compound; case; method; remark; result
metal-ferroelectric-metal stack of (001)-oriented P4mm BaTiO3 and V(001) electrodes at zero bias; 17 cation planes thick, ending in BaO, bcc V strained to fit the film, started as one domain, polarity named as it started; HSE06 band edges on the r2SCAN+rVV10 line-up; "this method missed its lab check; the electrode is strained by up to 5.9%; the film split into two opposed domains, so its polarization and field are only means; carriers spilled into the film in r2SCAN+rVV10, so barriers and fields reflect a pinned band edge, not the interface; rough, as the potential in the film isn't linear"; "electron barrier height for polarization directed away from the interface -0.04 eV; n-type SBH (polarization into the interface) -0.06 eV; hole barrier height for polarization directed away from the interface 3.30 eV; hole barrier Φh at the interface with positive bound polarization charge 3.32 eV"
C dangling bond (three Si back bonds) near the interface of SiO2 with the polar faces of 4H-SiC; 0.8 Å into the 4H-SiC from interface 2, the C face, (000-1), of 4H-SiC against SiO2, total charge 0, reaction: C• + NH3 → C-NH2 + H; RPBE + transition-state theory with a kT/h prefactor; "one path at one site in one model; not checked against measurements"; "base-10 logarithm of the zero-point-corrected forward rate in s⁻¹ at 125 °C -5.9; base-10 logarithm of the zero-point-corrected forward rate in s⁻¹ at 400 °C 2.0; log10 of the ZPE-corrected reverse rate constant in s⁻¹ at 125 °C 3.6; log10 of the ZPE-corrected reverse rate constant in s⁻¹ at 400 °C 7.7"